Computed values

Crystal  Space group  System  Functional  Ionization potential [eV]
CdZn3Se2Te2  Cm  (010) surface, 6.3 Å film  GGA-PBEsol  5.6